Computed values

r2SCAN+rVV10 gives La3AlO (space group Pm-3m) an atomic volume of 25 Å3/atom. r2SCAN meta-GGA predicts that beryllium selenide(301) (space group P42/mnm, no. 136) has a surface energy γ of 0.4 J m⁻².